Simulation summary

We ran r2SCAN meta-GGA on tetragonal AlNi2Ti2 (space group #136) and found that its mean Bader basin volume (Ti) is 10.1 Å³, its mean Bader basin volume (Ni) is 17.6 Å³ and its mean Bader basin volume (Al) is 13.4 Å³.

When TaFeRh2 (space group P4/mmm) is calculated with r2SCAN meta-GGA, the mean interband ε2 from 800 to 2500 nm is 19.